Computed values

HfCp(NMe2)3 adsorbed on Ru(0001), with a full layer of H in fcc hollows (not dissociated, surface concentration 0.99E14 cm-2) was studied in r²SCAN+rVV10 (remark: at best metastable, as a reacted form is lower in r2SCAN+rVV10), where its shortest nonbonded H···Ru distance between adsorbate H and surface Ru equals 2.91 Å, its largest-magnitude change in Hf-C bond length on adsorption (signed) equals -0.071 Å, its largest-magnitude change in Hf-N bond length on adsorption (signed) equals 0.037 Å and its largest-magnitude change in C-N bond length on adsorption (signed) equals -0.010 Å.